Simulation summary

| Compound | System | Method | Remark | Result |
|---|---|---|---|---|
| hydroxylated monoclinic HfO2(001) surface (7.6 bridging OH/nm²) | surface O atom (bonded to H and 2 Hf, and to Sn of the adsorbate; 0.3 Å above the adsorbate-free surface's top heavy atom) beside reacted Sn(NMe2)4 (turned into C8H25N4Sn (with H from the slab, on Hf and O)), areal coverage of 0.95 per square nanometer | r²SCAN ΔSCF on r²SCAN+rVV10 geometries | its lab check passed, but had no case like this; other products may be lower | O 1s binding energy (referenced to the vacuum level of the adsorbate-free surface, calibrated to one measured line) 536.65 eV; O 1s binding energy shift relative to the substrate peak 1.35 eV; initial-state O 1s chemical shift referenced to the substrate signal 0.66 eV; ΔBE_final(O 1s) vs. substrate peak 0.69 eV |
| α-cristobalite SiO2(101) with 4.9 Q³ silanols/nm² | surface O atom (bonded to H and Si, and to Co of the adsorbate; donating an H bond to O; 0.1 Å below the adsorbate-free surface's top heavy atom) beside the adsorbed product of the step O-Co(C5H5)* + H2S → O-Co(SH)* + CpH (earlier: CoCp2 binds at O-H and loses Cp as CpH), areal coverage of 0.61 per square nanometer | r²SCAN ΔSCF on r²SCAN+rVV10 geometries | its lab check passed, but had no case like this; the product may have lower forms | O 1s binding energy (referenced to the vacuum level of the adsorbate-free surface, calibrated to one measured line) 539.37 eV; O 1s binding energy shift relative to the substrate peak 1.40 eV; initial-state O 1s chemical shift referenced to the substrate signal 1.25 eV; ΔBE_final(O 1s) vs. substrate peak 0.15 eV |
| hydroxylated w-ZnO(10-10), 3.0 OH_t + 3.0 OH_b + 3.0 H2O per nm² | surface O atom (bonded to H and Zn, and to Hf of the adsorbate; accepting an H bond from O; 0.1 Å above the adsorbate-free surface's top heavy atom) beside the adsorbed product of the step O-H* + Hf(NEtMe)4 → O-Hf(NEtMe)3* + HNEtMe, areal coverage of 0.75 per square nanometer | PBEsol ΔSCF on r²SCAN+rVV10 geometries | its lab check passed, but had no case like this; the product may have lower forms | O 1s binding energy (referenced to the vacuum level of the adsorbate-free surface, calibrated to one measured line) 536.41 eV; O 1s binding energy shift relative to the substrate peak 1.36 eV |
| bare monoclinic ZrO2(-111) | surface O atom (bonded to 3 Zr, and to Hf of the adsorbate; 0.8 Å below the adsorbate-free surface's top heavy atom) beside the adsorbed product of the step Hf(NMe2)3* → Hf(NMe2)2* + NMe2* (earlier: Hf(NMe2)4 dissociates at its bond to NMe2), coverage 0.75 per nm² | PBEsol ΔSCF on r²SCAN+rVV10 geometries | its lab check passed, but had no case like this; the product may have lower forms | O 1s binding energy (referenced to the vacuum level of the adsorbate-free surface, calibrated to one measured line) 535.71 eV; O 1s binding energy shift relative to the substrate peak 0.37 eV |
| hydroxylated α-Al2O3(0001) termination with 15.3 μ-OH/nm² | O atom (in C4H10AlO4; bonded to H and O; accepting an H bond from O, donating an H bond to O) of the adsorbed product of the step O-AlMe(OiPr)* + O3 → O-AlMe(OCMe2-OOOH)* (earlier: AlMe2(OiPr) monomer binds at O-H and loses Me as CH4), areal coverage of 0.73 per square nanometer | r²SCAN ΔSCF on r²SCAN+rVV10 geometries | its lab check passed, but had no case like this; the product may have lower forms; less sure, as electrons probably drifted into a level that the hole pulls down | O 1s binding energy (referenced to the vacuum level of the adsorbate-free surface, calibrated to one measured line) 537.48 eV; O 1s binding energy shift relative to the substrate peak 3.24 eV; ΔBE_final(O 1s) vs. substrate peak 0.38 eV |
| anatase TiO2(001) hydroxylated to 4.7 terminal OH groups/nm² | surface O atom (bonded to Ti, and to Ti of the adsorbate; 0.1 Å above the adsorbate-free surface's top heavy atom) beside the adsorbed product of the step O-TiF3* + H2O → O-TiF2(OH)* + HF (earlier: TiF4 binds at O-H and loses F as HF), areal coverage of 0.78 per square nanometer | HSE06 ΔSCF on r²SCAN+rVV10 geometries | its lab check passed, but had no case like this; the real surface's full reconstruction is left out; the product may have lower forms | O 1s binding energy (referenced to the vacuum level of the adsorbate-free surface, calibrated to one measured line) 535.87 eV; O 1s binding energy shift relative to the substrate peak 0.12 eV |
| Si(100)-(2×1) slab with one OH at the same end of every dimer in a row and one H at the opposite end | surface O atom (bonded to Si, and to Si of the adsorbate; 0.1 Å below the adsorbate-free surface's top heavy atom; one of 2 alike) beside the adsorbed product of the step O-H* + O-SiH2Cl* → (O)2SiH2* + HCl (earlier: SiH2Cl2 binds at O-H and loses Cl as HCl), areal coverage of 0.85 per square nanometer | PBEsol ΔSCF on r²SCAN+rVV10 geometries | its lab check passed, but had no case like this; the surface is metastable, as it has a lower form; the product may have lower forms | O 1s binding energy (referenced to the vacuum level of the adsorbate-free surface, calibrated to one measured line) 536.04 eV |
| OH-covered β-Ga2O3(010) (terminal hydroxyl density 5.8 nm⁻², bridging hydroxyl density 5.8 nm⁻²) | surface O atom (bonded to 2 Ga, and to Ga of the adsorbate; 1.8 Å below the adsorbate-free surface's top heavy atom) beside the adsorbed product of the step O-GaEt2* + N2O → O-GaEt(OEt)* + N2 (earlier: GaEt3 binds at O-H and loses Et as C2H6), areal coverage of 0.73 per square nanometer | r²SCAN ΔSCF on r²SCAN+rVV10 geometries | its lab check passed, but had no case like this; the product may have lower forms | O 1s binding energy (referenced to the vacuum level of the adsorbate-free surface, calibrated to one measured line) 536.20 eV; O 1s binding energy shift relative to the substrate peak 0.46 eV; initial-state O 1s chemical shift referenced to the substrate signal 0.37 eV; ΔBE_final(O 1s) vs. substrate peak 0.09 eV |